Compound & Case & Functional & Remark & Result \\
\hline
InGaZnO4 (amorphous, low density, 4.75 g/cm³) & O atom (bonded to 1 In, 1 Ga and 2 Zn; 2.71 Å from the defect) at an O vacancy holding one H (charge -1; as H on metal; the missing O was bonded to 2 In, 1 Ga and 1 Zn; nearest metals Ga at 1.7 Å, Zn at 2.6 Å, In at 2.6 Å, In at 3.0 Å and Zn at 3.4 Å) & r²SCAN & not checked against measurements; a learned potential made the glass; it may ionize in a larger cell; metals trap two of the electrons, and in HSE06 such forms are almost never as stable as charge +1; includes a lasting rearrangement of the glass; without the cell's charged background, about 0.2 eV higher per unit of positive charge; with the core hole its sign may differ & initial-state O 1s core-level binding energy shift relative to the O average in the defect-free film 0.54 eV; initial-state ΔBE(O 1s) vs. the same atom without the defect 0.16 eV \\
monoclinic Ga2O3 & cobalt at the gallium position, charge -1, spin 3/2, on the Ga site with 6 O at a mean 2.00 Å, about Cs symmetry, nucleus: O with 3 Ga at 1.84 to 2.03 Å and 1 Co at 2.09 Å, 2.09 Å from the atom with the most spin, mean of 3 alike & HSE06 & the sign means little, as η is near 1 & e²qQ/h for ¹⁷O -3.24 MHz; η_EFG 0.93 \\